DFT results

Task: estimate the r²SCAN+rVV10 result for sodium substituting for molybdenum in 2H-MoSe₂ (substituted fraction x = 1/8) (remark: doubtful: it includes the strain energy of another functional's geometry).
Answer: substitution energy 4.43 eV

Task: estimate the HSE06 result for antimony substituting for calcium in monoclinic CaTeO₄ (P2/c) (substituted fraction x = 1/8).
Answer: substitution energy 6.78 eV

Q: What does PBEsol give for indium substituting for palladium (next to 8 Zr) in tetragonal HfZr₃Pd₂ (P4mm) (substituted fraction x = 1/8)?
A: The substitution energy is 1.12 eV.

Q: What does OFR2 give for selenium substituting for fluorine (site 5 of 6) in triclinic AuAs₂F₁₂ (P1̄) (substituted fraction x = 1/24) (remark: doubtful: it includes the strain energy of another functional's geometry)?
A: The substitution energy is 2.23 eV.